Simulation summary

| Compound | Symmetry | Theory | Result |
|---|---|---|---|
| BaGe2Te4 | I4/m | r2SCAN+rVV10 | formation energy per atom -0.56 eV per atom |
| orthorhombic Sn2Ga2Ba3 | Immm, #71 | DFT (r2SCAN) | mean atoms-in-molecules (AIM) basin volume for Ba 32.1 Å3; mean atoms-in-molecules (AIM) basin volume for Ga 28.3 Å3; mean atoms-in-molecules (AIM) basin volume for Sn 46.3 Å3 |
| Hf5NbSi4 | P4/m | DFT (r2SCAN) | formation energy per atom -0.85 eV per atom |
| rhombohedral ZnCdAsBr | R3m, #160 | r2SCAN+rVV10 | Zn–As nearest-neighbor distance 2.40 Å; Cd–As nearest-neighbor distance 2.53 Å; Cd–Br nearest-neighbor distance 2.80 Å |